formula	case	functional	remark	result
Σ29 (423)[11-2] symmetric tilt grain boundary in diamond-cubic C	-	PBEsol	not checked against measurements; may not be converged	work of separation 8.59 J/m2
the Σ17 (410)[001] symmetric tilt grain boundary in bcc W	-	PBEsol	not checked against measurements	work of separation 5.78 J/m2
Σ35 (513)[11-2] symmetric tilt grain boundary in bcc Mo	-	RPBE	not checked against measurements	work of separation 3.81 J/m2
Σ27 (552)[1-10] symmetric tilt grain boundary in bcc Fe	-	PBEsol	not checked against measurements; the cleaved cell has opposed moments	work of separation 4.39 J/m2
fcc-Cu(111)/hcp-Ru(0001) interface at an interfacial N coverage of 6.8 atoms nm⁻²	bottom-up sequence, lattice matching 13:12 (surface cells), largest strain 1.4%, in-plane rotation of close-packed rows 16° per successive crystal	r2SCAN	this method missed its lab check; an idealized interface	lowest work of separation over all cuts 2.15 J/m2
(11-28) twin boundary of TaN in its WC-type structure	-	PBEsol	not checked against measurements	work of separation 4.67 J/m2
the Σ25 (710)[001] symmetric tilt grain boundary in diamond-cubic Si	-	PBEsol	not checked against measurements	work of separation 2.29 J/m2
Σ7 (41-50)[0001] symmetric tilt grain boundary in hcp Hf	-	r2SCAN	not checked against measurements; a lower structure may exist; the work of separation may be too high; may not be converged; may depend on the cell's size; the boundary is a wide layer	work of separation 3.44 J/m2
the Σ35 (513)[11-2] symmetric tilt grain boundary in L12 Al3Sc	-	RPBE	not checked against measurements	work of separation 1.91 J/m2
the Si-terminated fluorite NiSi2(111) / 3.2 O atoms per nm² / Si-terminated fluorite NiSi2(111) junction	listed from the bottom up, close-packed rows parallel, the two leads twinned	r2SCAN	this method missed its lab check; an idealized interface; the parted faces rebuild	lowest work of separation over all cuts 1.73 J/m2
Σ35 (513)[11-2] symmetric tilt grain boundary in CsCl-type RuAl	-	PBEsol	not checked against measurements	work of separation 3.91 J/m2
the Σ3 (11-1)/(-1-15)[1-10] asymmetric tilt grain boundary in bcc Ta	-	RPBE	not checked against measurements	work of separation 4.54 J/m2
[1-10] symmetric tilt grain boundary Σ17(223) of body-centred cubic Nb	-	PBEsol	not checked against measurements	work of separation 4.34 J/m2
two hcp ruthenium(0001) electrodes joined by 3.5 oxygen atoms per square nanometre	bottom-to-top order, close-packed directions parallel	PBEsol	the same calculation in r2SCAN missed its lab check; an idealized interface; the parted faces rebuild	lowest work of separation over all cuts 4.63 J/m2
fcc Cu symmetric tilt GB (Σ = 25, GB plane (430), tilt axis [001])	-	RPBE	not checked against measurements; may depend on the cell's size	work of separation 2.22 J/m2
Σ33 (714)[11-2] symmetric tilt grain boundary in CsCl-type RhAl	-	r2SCAN	not checked against measurements	work of separation 2.95 J/m2
the C54 TiSi2(001) / 6.8 S atoms per nm² / C54 TiSi2(001) junction	listed from the bottom up, close-packed rows parallel, with a the shortest axis and c the longest	PBEsol	the same calculation in r2SCAN missed its lab check; an idealized interface; the parted faces rebuild; a lower structure may exist	lowest work of separation over all cuts 1.42 J/m2
CoSi2/B/CoSi2 stack (fluorite (111) leads, both Si-terminated, 8.2 B atoms/nm²)	listed bottom first, close-packed rows parallel across the junction, the two leads twinned	PBEsol	the same calculation in r2SCAN missed its lab check; an idealized interface; the parted faces rebuild	lowest work of separation over all cuts 3.03 J/m2
Σ19 (116)[1-10] symmetric tilt grain boundary in fcc Ir	-	RPBE	not checked against measurements; the cut leaves faces that lie above the crystal's plain ones; may depend on the cell's size	work of separation 4.14 J/m2
Σ17 (530)[001] symmetric tilt grain boundary in C11b MoSi2	-	PBEsol	not checked against measurements	work of separation 3.56 J/m2
(41-51) twin boundary of MoP in its WC-type structure	-	PBEsol	not checked against measurements	work of separation 3.34 J/m2
Σ37 (743)[-111] symmetric tilt grain boundary in fcc Rh	-	r2SCAN	not checked against measurements	work of separation 3.94 J/m2
Σ39 (752)[-111] symmetric tilt grain boundary in CsCl-type IrAl	-	r2SCAN	not checked against measurements	work of separation 3.17 J/m2
Σ3 (55-1)/(117) asymmetric tilt grain boundary about [1-10] in NiAl (CsCl structure)	-	r2SCAN	not checked against measurements; a lower structure may exist	work of separation 3.71 J/m2